tetragonal Sr₄P₂O(110) with a trigonal SrZn₂As₂(101̄1) overlayer / r²SCAN+rVV10 / work of separation 0.92 J/m² / shortest distance across 2.30 Å / interface dipole 1.87 eV
a-SiO₂/largely crystalline HfO₂ with a dipole layer of mixed oxide, 75% Pa plus 25% V / r²SCAN with HSE06's opening (remark: a learned potential made the glass) / calculated slab gap 3.664 eV
P4/mmm TiAl(110) on P63mc ZnS(10-10) [4H polytype] / r²SCAN+rVV10 with HSE06 band edges (remark: this method failed a lab check: a barrier's change between two metals on one substrate) / electron barrier 1.25 eV / hole barrier 2.19 eV
tetragonal Tb₂O₂Te(101) on top of rhombohedral Al₄C₃(0001) / r²SCAN+rVV10 with HSE06 band edges (remark: 4f levels left out) / valence offset (film less substrate) 0.42 eV / conduction offset (film less substrate) 0.04 eV
P63mc ZnO(10-10) on 6H SiC(0001)B / r²SCAN+rVV10 / work of separation 3.59 J/m² / shortest distance across 1.66 Å / interface dipole -0.78 eV
Be₀.₆Zr₀.₄O₁.₄/GaN stack / r²SCAN with hybrid band edges (remark: a learned potential made the glass; this method failed a lab check: barrier for electrons) / electron barrier 1.963 eV
film of PdGa₅ on Si(100) / r²SCAN with HSE06 band edges (remark: this method failed its lab check) / electron barrier 0.60 eV / hole barrier 0.52 eV
In0.0625Al0.125Ga0.8125N/In0.125Al0.5625Ga0.3125N on GaN(0001) / HSE06 + spin-orbit coupling / electron barrier from the first layer into the second 0.299 eV / calculated first layer's gap 3.163 eV / calculated second layer's gap 3.778 eV
tetragonal HgI₂(001) on top of monoclinic GaTe(201̄) / r²SCAN+rVV10 with HSE06 band edges / valence offset (film less substrate) -1.14 eV / conduction offset (film less substrate) -1.02 eV
cubic YH₂(111) with a TiSi₂(010) [Fddd] overlayer / r²SCAN+rVV10 / work of separation 1.75 J/m² / shortest distance across 1.93 Å / contact potential 1.59 eV
orthorhombic LaCrO₃(001) with a monoclinic ZrSe₃(001) overlayer / r²SCAN+rVV10 / work of separation 0.41 J/m² / shortest distance across 3.21 Å / interface dipole -0.20 eV
trigonal HfS₂(0001) on top of orthorhombic AlInN₂(010) [wurtzite (10-10)] / r²SCAN+rVV10 with HSE06 band edges / valence offset (film less substrate) -0.66 eV / conduction offset (film less substrate) -1.33 eV
P in place of Si at the interface of CaF2 on Si(111), 0.49×10¹⁴ per cm² / r2SCAN meta-GGA (remark: an idealized interface; this method failed its lab check) / segregation energy (from the interior of Si) -0.32 eV
Pna21 ZnGeN2(010) on F-43m ZnS(100) / r²SCAN+rVV10 with HSE06 band edges / valence offset (film less substrate) 0.17 eV / conduction offset (film less substrate) 0.03 eV
Al0.375Ga0.625As/ZnS0.25Se0.75 on GaAs(110) / HSE06 + spin-orbit coupling (remark: this method failed a lab check: barrier for electrons) / electron barrier from the first layer into the second -0.344 eV
Nb₂O₅(110) (B-type pentoxide type) covered by In(101) / r²SCAN+rVV10 / spacing 2.27 Å